At the DFT-HSE06 level, trigonal As$_2$O$_3$ (space group No. 159) (at 2.5 GPa) shows a calculated min. direct gap of 3.932 eV. As measured, As2O3 (monoclinic, P21/c) at ambient pressure has a band gap of 4.0 eV.